First-principles data

With r2SCAN+rVV10, we obtain for InTi2Si2N5 (space group R-3m) a calculated E$_g$ of 0.00 eV.
Calculations on SrCa$_2$P$_2$ (space group P$\bar{3}$m1) with r2SCAN yield a calculated E$_g$ of 1.99 eV.